With r²SCAN, we obtain for PbSn (Pm-3m, cubic) an average volume per atom of 29.1 Å³ per atom.

Calculations on HfZr2TiO8 (I-4) (+2% uniaxial strain along [001]) with PBEsol yield an average volume per atom of 11.0 Å³ per atom.